First-principles data

- HfPdNi$_2$Si$_4$ [Pm]: PET-OMat-S (machine-learned potential) lowest zone-center optical phonon frequency (negative if imaginary) 68.75 cm⁻¹
- selenium hexafluoride (SeF$_6$) [Im-3m], at 6 GPa: vdW-DF lowest zone-center optical phonon frequency (negative if imaginary) -117.3 cm⁻¹
- Cr$_3$FeS$_4$ [I-42m]: GGA-PBEsol (remark: doubtful) lowest zone-center optical phonon frequency (negative if imaginary) -80.99 cm⁻¹
- MgCdHg$_2$Se$_4$ [I-42m]: SevenNet-0 (machine-learned potential) lowest zone-center optical phonon frequency (negative if imaginary) 16.92 cm⁻¹
- Sr2Ti2SnO8 [C2/m]: LC-ωPBE lowest zone-center optical phonon frequency (negative if imaginary) -43.73 cm⁻¹
- V$_5$RuGe$_2$ [P-4m2]: MACE-MPA-0 (machine-learned potential) lowest zone-center optical phonon frequency (negative if imaginary) 112.2 cm⁻¹
- Ag$_2$BiAlSe$_4$ [C2/m]: PET-OMat-S (machine-learned potential) lowest zone-center optical phonon frequency (negative if imaginary) 49.74 cm⁻¹
- FePt$_9$Cu$_2$ [P4/mmm]: PET-OMat-S (machine-learned potential) lowest zone-center optical phonon frequency (negative if imaginary) 52.90 cm⁻¹